When copper substituting for palladium in Pd$_2$Sn$_4$Sb (space group #166) (1 in 8) is calculated with DFT-HSE06, the near-Fermi-level density of states (DOS, window half-width ≈ 0.4 eV) is 0.388 states/eV per atom. We ran DFT-PBEsol on antimony substituting for arsenic in In$_5$N$_2$PAs$_2$ (space group #8) (1 in 6) and found that its near-Fermi-level density of states (DOS, window half-width ≈ 0.4 eV) is 0.069 states/eV per atom. When phosphorus substituting for nitrogen (next to 4 Hf, 1 Mo and 1 Ti) in Hf$_2$TiMoN$_2$ (space group #38) (1 in 8) is calculated with DFT-PBEsol, the near-Fermi-level density of states (DOS, window half-width ≈ 0.4 eV) is 0.588 states/eV per atom. We ran DFT (LDA) on WAs$_4$ (space group #15) and found that its near-Fermi-level density of states (DOS, window half-width ≈ 0.4 eV) is 0.315 states/eV per atom. When MnCuGa (space group P63/mmc) is calculated with BEEF-vdW, the near-Fermi-level density of states (DOS, window half-width ≈ 0.4 eV) is 0.563 states/eV per atom, the spin polarization near E$_F$ is -32.74 % and the maximum local spin moment is 2.959 μB. When a neutral vacant germanium site (site 6 of 11) in ordered Sn$_{0.25}$Ge$_{0.6875}$Si$_{0.0625}$ (space group #156) (48-atom cell) is calculated with BEEF-vdW, the near-Fermi-level density of states (DOS, window half-width ≈ 0.4 eV) is 0.173 states/eV per atom. When neutral antisite hafnium on the palladium sublattice in ScHfIrPd (space group #216) (32-atom cell) is calculated with r²SCAN+D3(BJ), the near-Fermi-level density of states (DOS, window half-width ≈ 0.4 eV) is 0.727 states/eV per atom. We ran DFT-r2SCAN on InGaAlSb$_3$ (space group #38) and found that its near-Fermi-level density of states (DOS, window half-width ≈ 0.4 eV) is 0.309 states/eV per atom. We ran BEEF-vdW on a neutral native gallium interstitial in La$_2$Au$_4$Ga$_3$Sb (space group #115) (30-atom cell) and found that its near-Fermi-level density of states (DOS, window half-width ≈ 0.4 eV) is 0.479 states/eV per atom. When Ir substituting for Mn in MnAl (space group Pm-3m) (1 in 16) is calculated with DFT-r2SCAN, the near-Fermi-level density of states (DOS, window half-width ≈ 0.4 eV) is 0.597 states/eV per atom, the spin polarization near E$_F$ is -19.32 %, the net magnetic moment of the simulation cell (spin only) is 42.95 μB and the maximum local spin moment is 3.016 μB. We ran HSEsol on a neutral native nickel interstitial in RuNiAl$_{12}$ (space group #38) (28-atom cell) and found that its near-Fermi-level density of states (DOS, window half-width ≈ 0.4 eV) is 0.329 states/eV per atom. When Al substituting for In (site 2 of 2) in Mg12RhIn3 (space group P4/mmm) (8.33% Al) is calculated with DFT-PBEsol, the near-Fermi-level density of states (DOS, window half-width ≈ 0.4 eV) is 0.415 states/eV per atom. We ran HSE03 on a neutral native titanium interstitial in Ti$_6$FeIn$_2$ (space group #189) (27-atom cell) and found that its near-Fermi-level density of states (DOS, window half-width ≈ 0.4 eV) is 0.814 states/eV per atom. When neutral antisite lanthanum on the magnesium sublattice in MgLa$_2$Ge$_2$ (space group #127) (30-atom cell) is calculated with SCAN+rVV10, the near-Fermi-level density of states (DOS, window half-width ≈ 0.4 eV) is 0.446 states/eV per atom. When Si substituting for C in MgHf2C (space group R-3m) (1 in 13) is calculated with DFT-HSE06, the near-Fermi-level density of states (DOS, window half-width ≈ 0.4 eV) is 0.359 states/eV per atom. We ran DFT-PBEsol on sulfur substituting for oxygen in SrAgO$_2$ (space group #123) (1 in 16) and found that its near-Fermi-level density of states (DOS, window half-width ≈ 0.4 eV) is 0.179 states/eV per atom. We ran DFT-PBEsol on Au substituting for Ir in Mg4IrZn (space group I4/m) (1 in 10) and found that its near-Fermi-level density of states (DOS, window half-width ≈ 0.4 eV) is 0.419 states/eV per atom. We ran DFT-PBEsol on silicon substituting for carbon in Cr$_4$GeC$_2$As (space group #187) (1 in 8) (remark: doubtful: the cells may be in different spin or electronic states, so their differences needn't come from the stated change) and found that its near-Fermi-level density of states (DOS, window half-width ≈ 0.4 eV) is 0.927 states/eV per atom, its spin polarization near E$_F$ is 8.50 %, its net magnetic moment of the simulation cell (spin only) is 3.832 μB and its maximum local spin moment is 1.010 μB. When calcium substituting for strontium in Sr$_2$PdCuAs$_2$ (space group #187) (1 in 8) is calculated with DFT-HSE06 (remark: doubtful), the near-Fermi-level density of states (DOS, window half-width ≈ 0.4 eV) is 0.197 states/eV per atom. We ran DFT-HSE06 on C substituting for O in Zr3NbO (space group Pm-3m) (1 in 8) and found that its near-Fermi-level density of states (DOS, window half-width ≈ 0.4 eV) is 0.497 states/eV per atom. We ran DFT-r2SCAN on a neutral Ga vacancy (site 1 of 3) in La2IrAu3Ga4 (space group P-4m2) (30-atom cell) and found that its near-Fermi-level density of states (DOS, window half-width ≈ 0.4 eV) is 0.551 states/eV per atom. When antimony substituting for aluminum (site 1 of 2) in D022 TiAl$_3$ (1 in 27) is calculated with AM05, the near-Fermi-level density of states (DOS, window half-width ≈ 0.4 eV) is 0.399 states/eV per atom. When Ti3Se4 (space group P63/m) is calculated with DFT-r2SCAN, the near-Fermi-level density of states (DOS, window half-width ≈ 0.4 eV) is 0.596 states/eV per atom. When hafnium substituting for tungsten (site 1 of 2) in W$_2$Ru$_3$Ir$_3$ (space group #187) (1 in 6) is calculated with rMS-RPBEl, the near-Fermi-level density of states (DOS, window half-width ≈ 0.4 eV) is 0.702 states/eV per atom. We ran DFT-r2SCAN on a neutral O interstitial in MoRh2Al (space group P4/mmm) (32-atom cell) and found that its near-Fermi-level density of states (DOS, window half-width ≈ 0.4 eV) is 0.428 states/eV per atom. When tin substituting for indium (site 1 of 3) in In$_3$Ga$_3$P$_2$Sb$_4$ (space group #8) (1 in 9) is calculated with DFT-r2SCAN, the near-Fermi-level density of states (DOS, window half-width ≈ 0.4 eV) is 0.117 states/eV per atom. When HfW$_2$RuO$_8$ (space group #35) is calculated with MGGAC, the near-Fermi-level density of states (DOS, window half-width ≈ 0.4 eV) is 0.324 states/eV per atom. When Pd$_2$AuZn (space group #123) is calculated with SG4, the near-Fermi-level density of states (DOS, window half-width ≈ 0.4 eV) is 0.300 states/eV per atom. We ran DFT-r2SCAN on antimony substituting for arsenic (site 2 of 3) in Ca$_2$TiNi$_3$As$_4$ (space group #21) (1 in 12) and found that its near-Fermi-level density of states (DOS, window half-width ≈ 0.4 eV) is 0.460 states/eV per atom. We ran DFT-r2SCAN on Zr2Ti2Nb2Ni9 (space group P1) and found that its near-Fermi-level density of states (DOS, window half-width ≈ 0.4 eV) is 0.839 states/eV per atom and its E$_{mix}$ (ref. Ti$_2$Nb$_4$Ni$_9$ and Zr$_4$Ti$_2$Ni$_9$, both Cm) is 6.955 meV per atom. When a neutral Sb vacancy in Hf3Zr3CoSb2 (space group P-62m) (27-atom cell) is calculated with OFR2, the near-Fermi-level density of states (DOS, window half-width ≈ 0.4 eV) is 0.959 states/eV per atom. When TiNbCN (space group #12) is calculated with DFT-HSE06, the near-Fermi-level density of states (DOS, window half-width ≈ 0.4 eV) is 0.304 states/eV per atom.